DFT results

| compound | system | functional | remark | height h of Al above the top atoms of the bare surface [Å] | Al offset from the lattice site [Å] | d_min(Al–Si) [Å] | d_min(Al–Ni) [Å] | QTAIM charge of Al [e] | Δr_max (host atoms) [Å] |
|---|---|---|---|---|---|---|---|---|---|
| Al in place of one Ni atom 1.7 Å below the Ni/Si-terminated NiSi(111) surface | axes b < a < c | rev-vdW-DF2 | metastable, as a structure with a displaced host atom lies lower | -1.49 | 0.29 | 2.44 | 2.50 | 1.74 | 0.51 |